Computed values

[r2SCAN+rVV10 with HSE06 band edges] P4/mbm Hf3Si2(111) on Pnnm RuP2(001) (remark: this method failed a lab check: a barrier's change between two metals on one substrate): Schottky barrier height for electrons = 0.43 eV, Schottky barrier height for holes = 0.61 eV
[r2SCAN with hybrid band edges] a-B0.6Si0.4O1.7/GaN insulator-semiconductor interface (remark: a learned potential made the glass; this method failed a lab check: barrier for electrons): conduction-edge offset (B0.6Si0.4O1.7 relative to GaN) = 4.681 eV
[r2SCAN+rVV10 with HSE06 band edges] NiAs (10-10) [P6_3/mmc]/ZnSe (110) [F-43m] interface (remark: this method failed a lab check: a barrier's change between two metals on one substrate): Schottky barrier height for electrons = 1.11 eV, Schottky barrier height for holes = 1.23 eV
[r2SCAN with HSE06 band edges] Er–Cd2SeTe (001) interface (remark: this method failed a lab check: a barrier's change between two contacts on one III–V crystal; this method failed a lab check: a barrier's change between two nitrides or other such compounds on Si or Ge; 4f levels left out): Schottky barrier height for electrons = -0.22 eV, Schottky barrier height for holes = 1.31 eV